Calculated properties

[HSE06] zinc-blende aluminum monophosphide (F-43m), -1.5% equibiaxial strain in (001): calculated electronic band gap = 2.17 eV [experiment: unstrained AlP (zinc blende, F-43m): band gap 2.43 eV (298 K)]
[HSE06@PBE] w-BN (P63mc), at 7.5 GPa: calculated electronic band gap = 6.53 eV [experiment: BN (hexagonal, P63/mmc) at ambient pressure: band gap 6.4 eV (approximate)]